zinc blende BN, N-site F, charge state +1, 1 unpaired electron by r²SCAN => F displacement from the ideal lattice site 0.17 Å